ωB97M-V//ωB97X-D3(BJ) predicts that the gas-phase addition WOF4 + HCl → W(OH)ClF4 has a κ$_{Eck}$ at 100 °C for the highest-lying TS of 2.7, a κ$_{Eck}$ at 200 °C for the highest-lying TS of 1.8, a κ$_{Eck}$ at 300 °C for the highest-lying TS of 1.5 and a κ$_{Eck}$ at 400 °C for the highest-lying TS of 1.3.
ωB97X-D3(BJ) gives gaseous BCl2(NEt2) (name: dichloro(diethylamino)borane) a B Hirshfeld charge of 0.15 e, a Hirshfeld partial charge on each chlorine atom of -0.10 e and a total Hirshfeld charge of the N(C2H5)2 fragment of 0.04 e.
r2SCAN + T-matrix and Boltzmann transport predicts that substitutional Mn on the Al site (MnAl) in 2H-aluminum nitride (isotropic average, defect density 1e20 cm-3, -1 charge state, 5 unpaired spins, electron-phonon scattering not included) (remark: this method missed its lab check on dopants that give free carriers; leaves out scattering by the defect's spin or reorientation) has a lattice thermal conductivity at 300 K with defect scattering from the mass difference only of 232 W m-1 K-1.
transition-state theory with Eckart tunneling on PBE0-D3(BJ)//ωB97X-D3(BJ) predicts that the gas-phase protolysis SiH2Cl2 + N2H4 → SiHCl2NHNH2 + H2 (remark: the same calculation in ωB97M-V missed its lab check on rates) has a log₁₀ of the rate coefficient in cm³ molecule⁻¹ s⁻¹ at 100 °C in the high-pressure limit of -29.5, a log₁₀ of the rate coefficient in cm³ molecule⁻¹ s⁻¹ at 200 °C in the high-pressure limit of -26.4, a log₁₀ of the rate coefficient in cm³ molecule⁻¹ s⁻¹ at 300 °C in the high-pressure limit of -24.3 and a log₁₀ of the rate coefficient in cm³ molecule⁻¹ s⁻¹ at 400 °C in the high-pressure limit of -22.7.
PBE0-D3(BJ)//ωB97X-D3(BJ) gives the gas-phase dissociative ionization e⁻ + SiMe2(OSiMe3)2 → (CH3)2SiOSi(CH3)2OSi(CH3)3 + CH3⁺ + 2 e⁻ (parent molecule: octamethyltrisiloxane) (remark: not checked against measurements) a thermodynamic threshold (T = 0 K) of 13.84 eV.
CCSD(T)//ωB97X-D3(BJ) predicts that the gas-phase dissociative electron attachment e⁻ + BMe2I → BMeI + CH3⁻ (remark: not checked against measurements) has a thermodynamic threshold (T = 0 K) of 4.34 eV.
LDA gives Ruddlesden-Popper-type Sr$_{4}$Ti$_{3}$O$_{10}$ ((001) film clamped to the lattice of SrRuO3, space group Cmce, the ideal Ruddlesden-Popper cell's axes a ≤ b) (remark: not checked against measurements; its symmetry isn't settled) a lattice parameter a of 3.864 angstrom, a b lattice parameter of 3.864 angstrom, a unit cell parameter c of 27.695 angstrom, a volume per f.u. of 206.77 Å^3 and an average cation–anion–cation bond angle between linked octahedra of 176.5 °.
HSE06+rVV10 on r2SCAN+rVV10 geometries gives a single Ru adatom on free-standing pristine monolayer 1H-MoS$_{2}$ under 6% biaxial tensile strain (remark: not checked against measurements; may not be converged; a trap on the path costs more to leave; assumes that the spin changes freely) an activation energy for penetration of the sheet from the site where it lands of 0.11 eV.
r²SCAN predicts that a vacancy–H defect pair (Va$_{Zn}$–H$_{i}$) in IGZO in P2/m (ordered cation arrangement, net magnetization 1 μB (q = 0), 0 μB (q = -1)) (remark: one charge is never the lowest (negative U)) has an offset ΔQ of the potential energy curve minima for charge states 0 and -1 of 0.95 amu^½ Å and a max. atomic displacement, 0/-1 of 0.07 angstrom.
r²SCAN predicts that an O atom (bonded to 3 Ga; 2.38 Å from the defect) at interstitial H (charge -1; as H on metal; nearest metals Ga at 1.5 Å, Ga at 2.8 Å, Ga at 3.1 Å, Ga at 3.3 Å and In at 3.4 Å) in a-InGaO (In:Ga = 1:5) (remark: such values missed their lab check; a learned potential made the glass; usually not the lowest form at this charge) has a ¹⁷O quadrupolar coupling constant C_Q of 6.11 MHz and a quadrupolar asymmetry parameter η$_{Q}$ of 0.23.
RPBE on rescaled rev-vdW-DF2 geometries predicts that Si-terminated IrSi(011) with one Ir atom 0.8 Å below the surface replaced by N (lattice parameters b < a < c, N moves off the lattice site on relaxation) (remark: the same calculation in rev-vdW-DF2 missed its lab check on pure metals; run without spin, though it may be magnetic) has a formation energy of substitutional N at the Ir site relative to NH$_{3}$(g) − 3/2 H$_{2}$(g) and Ir(s) of 2.85 eV.
ωB97M-V//ωB97X-D3(BJ) gives the gas-phase dissociation W(NtBu)(NMe2)2⁻ → W(NMe2)2 + NtBu⁻ (remark: not checked against measurements; a ground state's spin is unsure) a 0 K dissociation energy of 5.67 eV.